[RPBE ΔSCF on r2SCAN+rVV10 geometries] bare NiSi(010), in the setting Pnma, whose b is the shortest axis, Cl atom (bonded to W) of intact adsorbed WOCl4, coverage 0.89 per nm² (remark: its lab check passed, but had no case like this; the thin slab distorts; the surface is metastable, as it has a lower form; at best metastable, as a reacted form is lower; a charge-transfer final state, so the main line may lie higher): Cl 2p3/2 core-level binding energy (CLBE, Fermi-level reference, aligned to one measured peak) = 198.00 eV
[r2SCAN ΔSCF on r2SCAN+rVV10 geometries] SiO2 (amorphous, 4.1 surface OH per nm²), Cl atom (in BCl; bonded to B) of the adsorbed product of the step O-H* + O-BCl2* → (O)2BCl* + HCl (earlier: BCl3 binds at O-H and loses Cl as HCl), coverage 0.69 per nm² (remark: its lab check passed, but had no case like this; one small patch, and a learned potential made the glass; the surface is metastable, as it has a lower form; the product may have lower forms): binding energy Eb of the chlorine 2p3/2 level with respect to the vacuum level of the surface without adsorbates (calibrated to one measured line) = 205.80 eV
[PBEsol ΔSCF on r2SCAN+rVV10 geometries] Ru(0001)-(2×2) with 0.25 ML of O in hcp sites, Cl atom (bonded to Ta; one of 2 alike) of intact adsorbed TaCl5, coverage 0.99 per nm² (remark: its lab check passed, but had no case like this): Cl 2p3/2 core-level binding energy (CLBE, Fermi-level reference, aligned to one measured peak) = 197.97 eV
[r2SCAN ΔSCF on r2SCAN+rVV10 geometries] bare Rh(111) slab, Cl atom (in Cl2Si; bonded to Si; one of 2 alike) of reacted Si2Cl6 (split into 2 × Cl2Si (on Rh) and 2 × Cl (on Rh)), coverage 1.01 per nm² (remark: its lab check passed, but had no case like this; other products may be lower): Cl 2p3/2 core-level binding energy (CLBE, Fermi-level reference, aligned to one measured peak) = 198.90 eV
[HSE06 ΔSCF on r2SCAN+rVV10 geometries] (-111)-oriented monoclinic HfO2 after surface hydroxylation (2.3 × 10¹⁴ terminal and 2.3 × 10¹⁴ bridging OH groups/cm²), Cl atom (bonded to Si, and to Hf of the surface; Cl-Si 2.32 Å, Cl-surface Hf 2.68 Å) of intact adsorbed Si(nPr)Cl3, coverage 0.76 per nm² (remark: its lab check passed, but had no case like this; at best metastable, as a reacted form is lower): binding energy Eb of the chlorine 2p3/2 level with respect to the vacuum level of the surface without adsorbates (calibrated to one measured line) = 203.91 eV
[r2SCAN ΔSCF on r2SCAN+rVV10 geometries] bare Ir(111) slab, Cl atom (in Cl3Si; bonded to Si; one of 2 alike) of reacted Si2Cl6 (split into Cl2Si (on Ir), Cl3Si (on Ir) and Cl (on Ir)), coverage 0.98 per nm² (remark: its lab check passed, but had no case like this; other products may be lower): Cl 2p3/2 core-level binding energy (CLBE, Fermi-level reference, aligned to one measured peak) = 198.88 eV
[r2SCAN ΔSCF on r2SCAN+rVV10 geometries] bare Si(100), with buckled dimers (p(2×2)), Cl atom (in Cl4Ta; bonded to Ta; one of 3 alike) of reacted TaCl5 (split into Cl4Ta (on Si) and Cl (on Si)), coverage 0.85 per nm² (remark: its lab check passed, but had no case like this; other products may be lower; less sure, as electrons probably drifted into a level that the hole pulls down): binding energy Eb of the chlorine 2p3/2 level with respect to the vacuum level of the surface without adsorbates (calibrated to one measured line) = 204.14 eV
[PBEsol ΔSCF on r2SCAN+rVV10 geometries] β-Si3N4 (0001) surface without adsorbates, Cl atom (bonded to Al, and to Si of the surface; one of 2 alike) of intact adsorbed AlCl3, coverage 0.67 per nm² (remark: its lab check passed, but had no case like this; the surface is metastable, as it has a lower form; at best metastable, as a reacted form is lower): binding energy Eb of the chlorine 2p3/2 level with respect to the vacuum level of the surface without adsorbates (calibrated to one measured line) = 206.35 eV
[r2SCAN ΔSCF on r2SCAN+rVV10 geometries] bare Mo(110), Cl atom (bonded to Ti, and to 3 Mo of the surface; one of 2 alike) of intact adsorbed TiCl4, coverage 0.89 per nm² (remark: its lab check passed, but had no case like this; partly dissociated, with a bond stretched by over 18%; at best metastable, as a reacted form is lower): Cl 2p3/2 core-level binding energy (CLBE, Fermi-level reference, aligned to one measured peak) = 199.58 eV
[r2SCAN ΔSCF on r2SCAN+rVV10 geometries] F/AlN(0001) at θ = 0.75 F per surface Al, Cl atom (bonded to Al of the surface) of reacted SiCl4 (split into Cl3Si (on F) and Cl (on Al)), coverage 1.00 per nm² (remark: its lab check passed, but had no case like this; the slab has an unscreened polarization field; the slab's own field lowers the top's lines by roughly 0.55 eV against the substrate's; other products may be lower): binding energy Eb of the chlorine 2p3/2 level with respect to the vacuum level of the surface without adsorbates (calibrated to one measured line) = 205.64 eV
[r2SCAN ΔSCF on r2SCAN+rVV10 geometries] bare alpha-Al2O3 (0001), Cl atom (bonded to Al of the surface) of the adsorbed product of the step SiMe3Cl → SiMe3* + Cl*, coverage 0.73 per nm² (remark: its lab check passed, but had no case like this; the product may have lower forms): binding energy Eb of the chlorine 2p3/2 level with respect to the vacuum level of the surface without adsorbates (calibrated to one measured line) = 203.03 eV
[RPBE ΔSCF on r2SCAN+rVV10 geometries] bare Cu(111) slab, Cl atom (bonded to Mo) of intact adsorbed MoCl5, coverage 1.14 per nm² (remark: its lab check passed, but had no case like this; a charge-transfer final state, so the main line may lie higher; may include a change of magnetic state): Cl 2p3/2 core-level binding energy (CLBE, Fermi-level reference, aligned to one measured peak) = 197.38 eV
[r2SCAN ΔSCF on r2SCAN+rVV10 geometries] bare non-crystalline InGaZnO4, Cl atom (bonded to Ga, and to In of the surface) of intact adsorbed GaCl3, coverage 0.86 per nm² (remark: its lab check passed, but had no case like this; one small patch, and a learned potential made the glass; partly dissociated, with a bond stretched by over 18%): binding energy Eb of the chlorine 2p3/2 level with respect to the vacuum level of the surface without adsorbates (calibrated to one measured line) = 204.68 eV